{"formula": "Sr3Ag2In3", "sg": "Cmcm", "case": "(021) surface", "xc": "r2SCAN", "electron work function [eV]": 2.33}